First-principles data

S₃SeSnTa [P3m1] / PBE / N(E) within ~0.2 eV of EF 0.350 states/eV per atom
Ba₃NP [Pm3̄m], lattice fixed to that of Sr₃NP / MACE-MPA-0 (machine-learned potential) / VRH shear modulus G 30.08 GPa / modulus of elasticity (Hill average) 80.00 GPa / elastic modulus C11 152.0 GPa / elastic modulus C12 41.59 GPa / elastic modulus C44 19.54 GPa / Poisson's ratio (Voigt–Reuss–Hill average) 0.330
C₂N₂S₂Sr [C2/c], (001) biaxial strain, ε = -2% / PBEsol (remark: doubtful) / electron band mass 1.41 m0
O₈Si₂SnTi [Pmmn] / r2SCAN (remark: doubtful: it includes the strain energy of another functional's geometry) / ΔEf -2.65 eV atom⁻¹
orthorhombic HNaO, P21/m symmetry prior to optimization / PBEsol / ΔEf -1.37 eV atom⁻¹; vs measured: formation enthalpy -425.61 kJ/mol (298.15 K)
HfO₄Si [Pmma] / r2SCAN / ΔEf -3.25 eV atom⁻¹; vs measured: HfO4Si (hafnon (zircon structure), I41/amd): formation enthalpy -2050.6 kJ/mol (298 K, drop solution calorimetry)
Al₂BGaSb₄ [Pmm2] / HSE06 / theoretical smallest direct gap 0.780 eV
TiCuAl2 [Pmn21] / PET-OMat-S (machine-learned potential) (remark: without LO-TO splitting) / highest Γ-point phonon frequency 397 cm^-1
TaW2Mo3 [Pm] / PET-MAD-S 1.6 (machine-learned potential) / ΔEf -0.05 eV atom⁻¹
CN₂Nb₂W [P3m1], +0.8% [0001] uniaxial strain / PBE / cell length a 2.944 Å / lattice constant c 8.709 Å / ρ_calc 10.40 g/cm3 / average distance from each atom to its closest neighbor 2.211 Å / shortest Nb–neighbor distance in the first coordination shell 2.221 Å / longest center-to-vertex distance in the Nb coordination polyhedron 2.287 Å
LuO₇ScSi₂ [C2] / WC / electron band mass 1.96 m0
MgHg2SeTe2 [P3m1], +0.75% shear strain between [0001] and [11-20] / r2SCAN / energy relative to the unstrained structure 0.069 meV/atom / τ 0.089 GPa
CdTe / r²SCAN+D4 / VRH shear modulus G 13.89 GPa / modulus of elasticity (Hill average) 37.54 GPa / elastic modulus C11 53.03 GPa / elastic modulus C12 36.66 GPa / elastic modulus C44 19.80 GPa; vs measured: shear modulus 14.2 GPa, Young's modulus 36.52 GPa (cubic), C11 53.5 GPa (300 K), C12 36.8 GPa (298 K), C44 20.44 GPa (zincblende, 300 K)
HfSi₆TaTi [P2] / MACE-MPA-0 (machine-learned potential) / B0 194 GPa
HfO₉Pb₃SnZr [Pm], +1% [100] uniaxial strain / PET-OMat-S (machine-learned potential) / energy relative to the unstrained structure 0.629 meV/atom / σ (uniaxial, tension positive) 1.364 GPa
Zn4STe2Se [Pmm2] / MACE-MPA-0 (machine-learned potential) / B0 51 GPa